DFT results

## YIr2 [P63/mmc]
DFT-HSE06 results
density of states within about 0.4 eV of the Fermi energy: 0.394 states/eV per atom

## tetragonal NbMoSn4 [I4/mcm]
DFT-PBEsol results
density of states within about 0.4 eV of the Fermi energy: 0.592 states/eV per atom
Hill-averaged shear modulus GH: 67.61 GPa
Hill-averaged Young's modulus: 170.2 GPa
elastic stiffness constant C11: 198.2 GPa
elastic stiffness constant C12: 63.46 GPa
elastic stiffness constant C13: 75.70 GPa

## tetragonal TiTa3Co8 [P-4m2], neutral titanium antisite on the tantalum site (next to 12 Co and 4 Ta), 24-atom simulation cell
DFT-r2SCAN results
density of states within about 0.4 eV of the Fermi energy: 1.121 states/eV per atom
spin polarisation of the electronic states near the Fermi level: 1.16 %
total magnetization of the cell: 21.39 μB
largest local spin magnetic moment μ_spin: 1.478 μB

## HfAsP [P4/nmm], V substituting for Hf, 1 in 8
DFT-HSE06 results
density of states within about 0.4 eV of the Fermi energy: 0.254 states/eV per atom

## trigonal TaWS2Se2 [P3m1], neutral sulfur antisite on the selenium site (next to 3 W), 24-atom simulation cell
r2SCAN+rVV10 results
density of states within about 0.4 eV of the Fermi energy: 0.341 states/eV per atom

## TaPt [Pmma], neutral Ta vacancy (site 2 of 2), 24-atom cell
DFT-HSE06 results
density of states within about 0.4 eV of the Fermi energy: 0.454 states/eV per atom

## Fe9O10 [P-1], neutral Fe interstitial, 38-atom cell
DFT-HSE06 results
remark: not the ground state
density of states within about 0.4 eV of the Fermi energy: 0.061 states/eV per atom
spin polarisation of the electronic states near the Fermi level: -100 %
total magnetization of the cell: 78 μB
largest local spin magnetic moment μ_spin: 3.889 μB

## monoclinic La3Co2Sn7 [P2/m], cobalt-site zinc, 1 of 4 replaced
DFT-HSE06 results
density of states within about 0.4 eV of the Fermi energy: 0.361 states/eV per atom

## tetragonal Au2AgIn2Sn [P-4m2], neutral tin antisite on the silver site, 24-atom simulation cell
optB88-vdW results
remark: doubtful
density of states within about 0.4 eV of the Fermi energy: 0.328 states/eV per atom

## tetragonal TiZnIn2 [P4/mmm], zinc-site cadmium, 1 of 8 replaced
r2SCAN+SOC results
density of states within about 0.4 eV of the Fermi energy: 0.372 states/eV per atom

## rhombohedral SrInB2O6 [R-3], indium-site tin, 1 of 4 replaced
optPBE-vdW results
density of states within about 0.4 eV of the Fermi energy: 0.444 states/eV per atom

## Ni4Si [I4/m]
HSE12s results
density of states within about 0.4 eV of the Fermi energy: 0.632 states/eV per atom

## WAl5 [P6322]
optB88-vdW results
density of states within about 0.4 eV of the Fermi energy: 0.190 states/eV per atom

## cubic Cu3AsS4 [P-43m], sulfur-site phosphorus, 1 of 16 replaced
DFT-PBEsol results
density of states within about 0.4 eV of the Fermi energy: 0.405 states/eV per atom

## tetragonal Pd9AuSn2 [P4/mmm], neutral gold antisite on the tin site, 24-atom simulation cell
DFT-HSE06 results
density of states within about 0.4 eV of the Fermi energy: 0.536 states/eV per atom

## L12 NbRu3
HISS results
density of states within about 0.4 eV of the Fermi energy: 0.811 states/eV per atom

## trigonal Mg3IrGa3Ge2 [P31m], germanium-site antimony, 1 of 6 replaced
DFT-HSE06 results
density of states within about 0.4 eV of the Fermi energy: 0.265 states/eV per atom

## L12 VPd3, palladium-site magnesium, 1 of 24 replaced
DFT-HSE06 results
density of states within about 0.4 eV of the Fermi energy: 0.327 states/eV per atom
spin polarisation of the electronic states near the Fermi level: 23.29 %
largest local spin magnetic moment μ_spin: 2.034 μB

## Co4NiCu [R3], Rh substituting for Co (next to 6 Co, 3 Cu and 3 Ni), 1 in 16
DFT-PBEsol results
density of states within about 0.4 eV of the Fermi energy: 1.051 states/eV per atom
spin polarisation of the electronic states near the Fermi level: -61.33 %
total magnetization of the cell: 28.04 μB
largest local spin magnetic moment μ_spin: 1.694 μB

## trigonal TiWP2 [P-3m1], neutral titanium antisite on the tungsten site, 36-atom simulation cell
r2SCAN+SOC results
density of states within about 0.4 eV of the Fermi energy: 0.468 states/eV per atom

## monoclinic Mg3YCu8 [Cm], copper-site nickel (site 1 of 4), 1 of 24 replaced
DFT-HSE06 results
density of states within about 0.4 eV of the Fermi energy: 0.386 states/eV per atom

## cubic CaAu7 [Fm-3m], neutral gold interstitial, 32-atom simulation cell
DFT-HSE06 results
density of states within about 0.4 eV of the Fermi energy: 0.244 states/eV per atom

## NbRh [Pmma], Ni substituting for Rh (site 2 of 2), 1 in 12
r2SCAN+rVV10 results
remark: doubtful: the average over energy may be far from the value at the Fermi level itself, and can even change the other way
density of states within about 0.4 eV of the Fermi energy: 0.844 states/eV per atom

## hexagonal BaPd6Si4 [P-6m2], neutral silicon antisite on the palladium site (11-fold site), 33-atom simulation cell
DFT-PBEsol results
density of states within about 0.4 eV of the Fermi energy: 0.419 states/eV per atom

## Nb6SnS8 [P-3], Se substituting for S (4-fold site), 1 in 24
N12 results
density of states within about 0.4 eV of the Fermi energy: 0.341 states/eV per atom

## LaPt4Ge12 [Im-3], neutral Ge interstitial, 34-atom cell
DFT-HSE06 results
density of states within about 0.4 eV of the Fermi energy: 0.301 states/eV per atom

## trigonal TiPdTe4 [P-3m1], titanium-site tin, 1 of 4 replaced
r2SCAN+SOC results
density of states within about 0.4 eV of the Fermi energy: 0.391 states/eV per atom

## trigonal TaPtSSe3 [P3m1]
rev-vdW-DF2 results
density of states within about 0.4 eV of the Fermi energy: 0.338 states/eV per atom

## tetragonal SrMgPd2Ga [I-4m2], gallium-site zinc, 1 of 5 replaced
DFT-HSE06 results
density of states within about 0.4 eV of the Fermi energy: 0.379 states/eV per atom

## trigonal Y3NiCu2Al3 [P31m], neutral copper antisite on the yttrium site, 27-atom simulation cell
DFT-PBEsol results
density of states within about 0.4 eV of the Fermi energy: 0.691 states/eV per atom

## tetragonal BaMg2PtSi [I4mm], neutral magnesium vacancy, 25-atom simulation cell
DFT-r2SCAN results
remark: doubtful: the average over energy may be far from the value at the Fermi level itself, and can even change the other way
density of states within about 0.4 eV of the Fermi energy: 0.468 states/eV per atom

## rhombohedral Pd6Ga8Al [R-3]
DFT-HSE06 results
density of states within about 0.4 eV of the Fermi energy: 0.199 states/eV per atom